Calculated properties

- CuInSb (space group P4/nmm, No. 129): OFR2 energy of formation 0.04 eV/atom
- NiB (space group Cmcm, No. 63), under +1.5% shear between [010] and [100]: LDA (VWN) theoretical band gap 0.00 eV; vs expt.: unstrained NiB (Cmcm): band gap 0 eV (metallic, no gap)
- Bi$_2$Se$_2$IBr (space group Pm, No. 6), +2.4% strain applied along the [001] axis: r2SCAN+D3(BJ) lowest optical phonon at the zone centre (negative if imaginary) 37.58 cm⁻¹
- LaPdBi (space group F-43m): PBEsol (remark: without LO-TO splitting) top optical phonon 131 cm-1